crystal  space group  theory  result
Na3Al7P8  P3m1  r2SCAN+rVV10  crystal density 2.21 g/cc; crystal binding energy relative to isolated atoms 3.85 eV atom⁻¹
La4NiMn3O12  C2/m, No. 12  r2SCAN+rVV10  crystal density 6.93 g/cc; decomposition energy (negative if stable) 2 meV/atom; crystal binding energy relative to isolated atoms 6.31 eV atom⁻¹
Bi2HfO4Se  Pc  r2SCAN+rVV10  crystal density 9.80 g/cc; crystal binding energy relative to isolated atoms 5.32 eV atom⁻¹
Sr3CaFe4O12  P4/mmm  r2SCAN  crystal density 5.40 g/cc; decomposition energy (negative if stable) 10 meV/atom; crystal binding energy relative to isolated atoms 5.28 eV atom⁻¹; total DOS at the Fermi energy 0.18 per eV per atom